lanthanum lutetium oxide (space group P3m1) by DFT (LDA) → shear modulus (Hill average) 36.41 GPa, Young's modulus (Hill average) 101.0 GPa, elastic constant C11 241.5 GPa, elastic constant C12 171.6 GPa, elastic constant C13 102.0 GPa